Calculated properties

[DFT (r2SCAN)] CaRh3Si2 (Imma): ΔHf = -0.99 eV atom⁻¹
[r2SCAN+rVV10] Zn2TaN3 (Cmc21, no. 36): ΔHf = -0.72 eV atom⁻¹
[hybrid DFT (HSE06)] Ca2Si2As3P (C2, no. 5): ΔHf = -0.67 eV atom⁻¹
[DFT (r2SCAN)] AgAlSnS4 (P4122, no. 91): ΔHf = -0.72 eV atom⁻¹
[DFT (r2SCAN)] Pu2Sn (P63/mmc, no. 194): ΔHf = -0.59 eV atom⁻¹
[r2SCAN+rVV10] CdZn2Se3 (Imm2): ΔHf = -0.79 eV atom⁻¹
[DFT (r2SCAN)] Au2TeS (Cm, no. 8): ΔHf = -0.10 eV atom⁻¹
[DFT (r2SCAN)] CoTeO4 (P21/c, no. 14): ΔHf = -1.14 eV atom⁻¹
[DFT (r2SCAN)] Ca3RhGa3 (C2/m, no. 12): ΔHf = -0.61 eV atom⁻¹
[optB86b-vdW] Ta3Nb2 (I4/mmm): ΔHf = 0.00 eV atom⁻¹
[hybrid DFT (HSE06)] CaBeO2 (P212121, no. 19): ΔHf = -2.77 eV atom⁻¹
[DFT (r2SCAN)] Lu7Nb8WC16 (P-1): ΔHf = -0.63 eV atom⁻¹
[r2SCAN+rVV10] Bi2(SO4)3 (bismuth sulphate) (C2/c, no. 15): ΔHf = -1.52 eV atom⁻¹ [lab value: Bi2(SO4)3 (phase not stated): formation enthalpy = -607.1 kcal/mol (298 K)]
[DFT (r2SCAN)] Hf2Ta2Al3 (P6/mmm, no. 191): ΔHf = -0.41 eV atom⁻¹
[r2SCAN+rVV10] BaCa(O2)2 (C2/m, no. 12): ΔHf = -2.11 eV atom⁻¹
[r2SCAN+rVV10] Ta2V3Ge (P63/mmc, no. 194): ΔHf = -0.30 eV atom⁻¹